Simulation summary

[r2SCAN] trigonal Hf₈Cd₂Al₂N₅ in #164: ρ_calc = 11.40 g/cm^3, D(EF) = 0.383 per eV per atom
[r2SCAN+rVV10] 3R-MoS2 in R3m: ΔEf = -1.0 eV atom⁻¹; vs observed: MoS2 (P63/mmc): formation enthalpy -275.4 kJ/mol (298 K)
[r2SCAN] rhombohedral LuSc₃Al₈ in #160: shear modulus of elasticity = 78 GPa, Young modulus = 183 GPa
[r2SCAN] Nb2Mo7C6O2N2 in P-3m1: ΔEf = -0.7 eV atom⁻¹
[r2SCAN] tetragonal Ni₂PtS in #139: volume = 15 Å³/atom
[r2SCAN] HfZr2Pd2 in P4/nmm, (001) surface, slab: large: meta-GGA (r2SCAN) adsorption energy for *H = -0.27 eV
[r2SCAN] hexagonal RePt in #187: ΔEf = 0.0 eV atom⁻¹
[r2SCAN] hexagonal Zr₄W₃Mo₃Si₂ in #187: bulk modulus = 195 GPa